PET-MAD-S 1.6 (machine-learned potential) predicts that In5Ga2P5As2 (R3m) (+1.5% biaxial strain in the (0001) plane) has a wavenumber of the lowest-lying optical phonon at the Brillouin zone centre (negative if imaginary) of 30.19 cm^-1.

PET-OMat-S (machine-learned potential) gives MoAu2Cu (P4/mmm) a Hill-averaged shear modulus GH of 45.56 GPa, a modulus of elasticity (Hill average) of 125.0 GPa, a c11 of 225.2 GPa, a c12 of 128.9 GPa, a c13 of 143.6 GPa and a c33 of 181.6 GPa.